First-principles data

Q: What does DFT-r2SCAN give for interstitial Cl in MgAl2O4 spinel [Fd-3m] (remark: the spin is unsure; a lower state may be missing; the guest may have taken a host atom's site)?
A: The unpaired electron count at charge 0 is 1, the unpaired electron count at charge -1 is 0.0 and the Cl local moment for q = 0 (PAW sphere) is 0.00 Bohr magnetons.

Task: estimate the HSE06 on r2SCAN geometries result for an O atom (bonded to 1 In, 1 Ga and 1 Zn at 1.78 to 2.13 Å) in amorphous In-Ga-Zn oxide (In:Ga:Zn = 2:1:1) (defect-free, quenched sample 7) (remark: such values missed their lab check; a learned potential made the glass).
Answer: ¹⁷O quadrupole coupling C_Q (eQV_zz/h) 3.87 MHz

Task: estimate the HSE06 ΔSCF result for a Hf atom (bonded to 5 O at 2.05 to 2.23 Å and 1 Si at 2.75 Å; 2.0 Å from the defect's centre; 1.2 Å into the monoclinic HfO2 from the interface) at an O vacancy (charge -1; spin moment 1 μB; 0.5 Å into the monoclinic HfO2 from the interface) in a stack of monoclinic HfO2(001) on amorphous SiO2 (remark: atoms' shifts narrowly missed their lab check; one small model of the interface; the mean of any spin-split line; includes a move of the unpaired electrons, which photoemission may not show; the frozen core made Hf's shifts 21% too large in test molecules).
Answer: Hf 4f binding energy shift with respect to the same atom without the defect -2.11 eV

Task: estimate the HSE06//r2SCAN+rVV10 result for the removal of one surface atom as CO2(g) on 4H-SiC(0001), with one H on each top Si atom, after adsorbing 2.0 O per nm² (cell area 0.98 nm²) (remark: not checked against measurements; a rebuilt layer, which a real surface needn't reach; an upper bound; on the hexagonally stacked one of this polytype's two terraces).
Answer: lowest removal energy found among the sites, with any ligands supplied by the surface 7.10 eV

Task: estimate the r2SCAN+rVV10 result for the band of the bend of SiH bonded to three Si (2 modes per cell) at the reacting site after the step Si-H* + MoO2Cl2 → Si-MoO2Cl* + HCl on H-terminated Si(100)-(2×1) (one H per dimer atom) (simulation cell of 1.2 nm²) (remark: the product may have lower forms).
Answer: intensity-weighted average harmonic wavenumber 617 cm-1 and harmonic wavenumber after deuteration (H → D) 456 cm-1

Task: estimate the HSE06 (partly with r2SCAN force constants) + T-matrix and Boltzmann transport result for substitutional antimony on the zinc site in rhombohedral IGZO [R3m] (ordered structure, charge state +3, phonon-carrier scattering neglected, directionally averaged) (remark: the same calculation in r2SCAN missed its lab check on dopants that give free carriers; the defect's scattering is probably a little low; the real, disordered material conducts heat much less well).
Answer: lattice thermal conductivity at 300 K for a defect concentration of 1 × 10¹⁷ cm⁻³ 25.4 W/m·K, phonon thermal conductivity at 300 K and a defect density of 1 × 10¹⁸ cm⁻³ 25.2 W/m·K, lattice thermal conductivity at 300 K for a defect concentration of 1 × 10¹⁹ cm⁻³ 24.0 W/m·K, lattice thermal conductivity κL (300 K, 1e20 defects/cm³) 18.4 W/m·K and phonon thermal conductivity at 300 K and a defect density of 1 × 10²¹ cm⁻³ 9.74 W/m·K

Q: What does r2SCAN+rVV10//rev-vdW-DF2 give for the reaction Ni(iPr-dad)2* → Ni(iPr-dad)* + iPr-dad* on Al/Ni-terminated NiAl(110) (iPr-dad: 1,4-diisopropyl-1,4-diazabutadiene) (remark: the same calculation in rev-vdW-DF2 missed its lab check; DFT didn't follow the whole path)?
A: The activation energy from the adsorbed reactant is 0.36 eV and the transition-state energy referenced to the vapor-phase reactant is -0.87 eV.

Q: What does HSE06 on r2SCAN geometries give for an O atom (bonded to 2 In and 1 Zn; 2.98 Å from the defect) at an O vacancy (charge 0; the missing O was bonded to 3 In and 1 Zn; nearest metals In at 1.8 Å, Zn at 1.8 Å, In at 2.5 Å, In at 3.1 Å and Zn at 3.6 Å) in amorphous In-Ga-Zn oxide (In:Ga:Zn = 4:2:3) (remark: such values missed their lab check; a learned potential made the glass; the sign means little, as η is near 1)?
A: The ¹⁷O quadrupole coupling C_Q (eQV_zz/h) is 3.37 MHz.

Q: What does HSE06-D3(BJ)//r2SCAN+rVV10 give for the etch step (*Si)2GeF2 + HF(g) → (*Si)GeF3 + *SiH (HF breaking the Ge-Si back bond; once the site has reacted with 1 HF) on Si₀.₅Ge₀.₅(100)(2×1) with one H per dimer atom (site with one Ge atom initially bonded to two F (1.74, 1.76 Å) and two Si (2.39, 2.39 Å), 1.22 nm² surface cell) (remark: r2SCAN+rVV10 missed its lab check on barriers; one random arrangement of the alloy)?
A: The barrier height measured from the adsorbed state is 2.09 eV, the energy of the transition state relative to the isolated reactants is 1.70 eV and the reverse activation barrier, Ea,rev is 1.82 eV.

Task: estimate the RPBE//r2SCAN+rVV10 result for the reaction N-AlCl2* + N2H4 → N-AlCl(NHNH2)* + HCl (co-reactant's ligand exchange; following N-H* + AlCl3 → N-AlCl2* + HCl; the grafted Al is bonded to one N and two NH2 of the surface) on AlN(101̄0) with NH₂ on every surface Al and H on every surface N, one per atom (surface supercell of 0.93 nm²) (remark: r2SCAN+rVV10 missed its lab check on barriers; a higher saddle may lie on the way).
Answer: ΔE‡ (from the adsorbed state) 0.87 eV, apparent activation energy (TS relative to the separated reactants) 0.88 eV, reverse barrier height with respect to an intermediate 0.62 eV and overall barrier height, largest energy difference between any state and a later, higher one, counting desorption 1.38 eV

Task: estimate the PBEsol on HSE06 geometries result for Cu on Ti's site in rutile TiO2 [P42/mnm] (charge -2, spin 1/2, about C2h symmetry, nucleus: O with 2 Ti at 1.85 Å and 1 Cu at 2.09 Å, 2.09 Å from the atom with the most spin, mean of 2 alike).
Answer: ¹⁷O hyperfine coupling (Axx + Ayy + Azz)/3 -6.04 MHz, uniaxial hyperfine constant b of the oxygen-17 nucleus (A∥ = a + 2b) -2.16 MHz, ¹⁷O nuclear quadrupole coupling e²Qq/h -1.99 MHz and site spin magnetisation (Voronoi-cell integration) 0.009 electrons

Task: estimate the r2SCAN + T-matrix and Boltzmann transport result for Ga on Ge's site in rutile GeO2 [P42/mnm] (charge -1, no free-carrier scattering, 1e20 defects/cm³, averaged over directions) (remark: this method missed its lab check on dopants that give free carriers).
Answer: lattice thermal conductivity at 300 K with defect scattering from the mass difference only 53.5 W/m·K

Task: estimate the PBEsol on r2SCAN+rVV10 geometries result for Hf-doped rutile TiO₂ (1 Hf replacing Ti in 16 formula units) (stress-free, space group Fmmm, the ideal rutile cell's axes a ≤ b) (remark: this method missed its lab check).
Answer: clamped-ion permittivity ε∞,a 7.20, electronic dielectric constant ε∞ along b 7.20 and optical permittivity ε∞ along c 8.55

Task: estimate the a collision-limit estimate on ωB97M(2)//PBE0-D3(BJ) result for the gas-phase reaction PH2Et → PH2 + Et (remark: not checked against measurements).
Answer: log₁₀ of the upper-bound high-pressure-limit rate coefficient in s⁻¹ at 200 °C -13.5, log₁₀ of the upper-bound high-pressure-limit rate coefficient in s⁻¹ at 300 °C -7.8 and log₁₀ of the upper-bound high-pressure-limit rate coefficient in s⁻¹ at 400 °C -3.8

Q: What does PBEsol on rescaled r2SCAN geometries give for oxygen in an interstitial position in cubic columbium [Im3̄m] (O₂ partial pressure of 1 bar, provided no compound precipitates) (remark: the same calculation in r2SCAN missed its lab check on heats of solution; beyond the dilute limit, so only a formal value)?
A: The log10 of the equilibrium concentration of dissolved O in atoms per host atom at 100 °C is 49.8, the log10 of the equilibrium concentration of dissolved O in atoms per host atom at 400 °C is 25.8 and the log10 of the equilibrium concentration of dissolved O in atoms per host atom at 800 °C is 14.7.

Q: What does ωB97M-V//ωB97X-D3(BJ) give for the gas-phase release of a singly charged hydrogen cation from Ge₂H₄⁺ to form GeH₂GeH (parent molecule: digermene) (remark: not checked against measurements; unsure, as CCSD(T) disagrees)?
A: The 0 K dissociation energy is 8.42 eV.

Task: estimate the scalar-relativistic PBE0 result for an isolated pair of neutral Al and Ti atoms (lowest electronic state found, relative to the separate atoms) (remark: not checked against measurements).
Answer: E_int at R = 0.45 Å 867.1 eV, E_int at R = 0.5 Å 639.1 eV, E_int at R = 0.6 Å 375.7 eV, E_int at R = 0.7 Å 241.8 eV, E_int at R = 0.8 Å 164.4 eV and E_int at R = 0.9 Å 108.6 eV

Q: What does DFT-r2SCAN give for H trapped at a vacancy in W [Pm-3n] (the lowest of the inequivalent W sites, H next to 4 W)?
A: The minimum H-W distance is 1.97 Å and the H offset from the closest perfect-lattice W position (a vacancy) is 1.47 Å.

Task: estimate the ωB97M-V with measured sublimation enthalpies and rev-vdW-DF2's formation energy of the solid result for the reaction Cu(hfac)(vtms)(g) + 3/2 [Al(N(CH3)2)3]2(g) + 7/2 H2(g) → CuAl2(s) + Al(N(CH3)2)2(hfac)(g) + vtms(g) + 7 HN(CH3)2(g) (hfac: hexafluoroacetylacetonate, vtms: vinyltrimethylsilane, SiC5H12) (remark: this method missed its lab check).
Answer: ΔrH(298 K) 3.09 eV

Task: estimate the TASK on r2SCAN geometries result for GaAs (space group F-43m) doped with 3.4×10²⁰ cm⁻³ Te occupying 1.56% of the As sublattice (periodic neutral impurities, r2SCAN lattice of the undoped host, spin-orbit coupling neglected) (remark: not checked against measurements).
Answer: calculated host Eg without dopants 1.543 eV

Task: estimate the rev-vdW-DF2 result for the elementary step Ta(NH₃)F₃* → Ta(NH₃)F₂* + F* on the N-terminated (101̄1) surface of ε-phase TaN (remark: this method puts whole depositions too far uphill).
Answer: reaction energy E_rxn, non-interacting separate adsorbates -0.69 eV

Task: estimate the PBEsol ΔSCF on r2SCAN+rVV10 geometries result for a surface Hf atom (bonded to 6 O, and to N of the adsorbate; 1.8 Å below the adsorbate-free surface's top heavy atom) beside intact adsorbed benzotriazole on hydroxylated (1̄11) surface of monoclinic HfO₂ with 2.3 terminal and 2.3 bridging OH groups per nm² (adsorbed at an areal density of 0.76/nm²) (remark: its lab check passed, but had no case like this; less sure for a transition metal in a compound).
Answer: Hf 4f7/2 core-level shift with respect to the substrate line 0.10 eV

Q: What does harmonic transition-state theory on r2SCAN+rVV10//rev-vdW-DF2 give for C₂H₂* → CHC* + H* on Mo(111) (remark: the same calculation in rev-vdW-DF2 missed its lab check on barriers)?
A: The log10 of the forward rate coefficient in s⁻¹ at 200 °C is 8.8, the log10 of the forward rate coefficient in s⁻¹ at 300 °C is 9.6, the log10 of the forward rate coefficient in s⁻¹ at 400 °C is 10.1, the log10 of the reverse rate constant in s⁻¹ at 300 °C, per site at unit coverages is 5.0 and the common logarithm of the reaction probability per molecule striking the surface from the gas at 300 °C is 0.0.

Task: estimate the DFT-PBEsol result for defective CaTiO₃ in the perovskite structure with 1 O vacancy and 2 Ti-site Sc per 8 f.u. (lowest-energy configuration found, zero stress, space group P1, pseudocubic axes with a ≤ b ≤ c) (remark: not checked against measurements; the cell is polar, so this may be a frozen ferroelectric's response; includes local shifts around the defects).
Answer: ionic polarisation using formal charges 14.1 μC cm⁻²